DFT results

## Al2S2Se in C2/m, monoclinic, nanosheet, 1L
LDA results
remark: doubtful
electron affinity χ: 3.61 eV

## Ra2Si in Fm-3m, (111) surface, 9.3 Å film
HLE17 results
electron affinity χ: 1.98 eV

## silver(I) sulfide (Ag2S) in P2_12_12_1, orthorhombic, (001) facet, 10.6-Å-thick slab
r²SCAN+D3(BJ) results
electron affinity χ: 5.13 eV
measured: Ag2S (P21/c): electron affinity = 3.66 eV

## Cd4S3Se in C2/m, monoclinic, (010) facet, 3.9-Å-thick slab
HSE06 results
electron affinity χ: 4.00 eV

## PbSnS2 in C2/m, monoclinic, (010) facet, 10.3-Å-thick slab
HSE06 results
electron affinity χ: 4.05 eV

## InGeS3, sheet
PBEsol results
electron affinity χ: 4.78 eV

## CaMg2AsSb in P3m1, (11-20) surface, 9.0 Å film
MS-PBEl results
electron affinity χ: 2.82 eV

## LaAuO in R-3m, (11-20) surface, 4.1 Å film
vdW-DF2 results
electron affinity χ: 2.83 eV

## Sn2SSe3 in Pmn2_1, orthorhombic, nanosheet, 2-layer-thick film
r²SCAN+rVV10 results
remark: doubtful
electron affinity χ: 5.22 eV

## MgPb3S4 in R-3m, rhombohedral, (10-10) facet, 3.5-Å-thick slab
LDA results
electron affinity χ: 4.18 eV

## AuSbS2 in P-1, triclinic, (001) facet, 11.9-Å-thick slab
MGGAC results
electron affinity χ: 4.46 eV

## Zr2SSe2Te in Cm, sheet, 1 layer
r²SCAN+D3(BJ) results
remark: doubtful
electron affinity χ: 5.13 eV